Calculated properties

Q: What does r2SCAN+rVV10 shifted to the HSE06 gap give for Cs4Tc6S13 (space group C2/c)?
A: The nb(589 nm) is 3.37, the refractive index at 589 nm at 49° to the c axis is 3.49 and the n(589 nm) at 39° from the a axis is 3.78.